Calculated properties

compound & case & functional & remark & smallest Au-Cu spacing around the Au solute [angstrom] & Bader charge on the Au solute atom [e] & atomic volume of the Au solute (Voronoi) [Å3] \\
\hline
interfacial Au in the Cu(111)/N-TiN(111) coincidence interface (N-terminated TiN) & most stable site, solute coverage 1 atom per 0.66 nm², 4:3 coincidence cell, 30° rotation, TiN strained -2.4% and -2.4% & r2SCAN meta-GGA & an idealized interface, with no sites tried inside the TiN & 2.59 & -0.58 & 12.4 \\